DFT results

At the DFT-PBEsol level, Au2BiIn2Sb in P-4m2, tetragonal (biaxial ε_∥ = +2%, (001) plane) shows a volume of 26 Å³/atom.